Cu$_{2}$Ga$_{2}$S$_{3}$Se (No. 5) by DFT-PBEsol → mean electron effective mass 0.09 electron masses
SnPbSSe, sheet, -1.5% biaxial strain in its plane by DFT (LDA) → mean electron effective mass 0.15 electron masses
ScAl$_{3}$B$_{2}$N$_{6}$ (No. 156), at 4 GPa by DFT-PBE → mean electron effective mass 1.78 electron masses
Ga$_{2}$Al$_{2}$SbPAs$_{2}$ (No. 40) by DFT (LDA) → mean electron effective mass 0.14 electron masses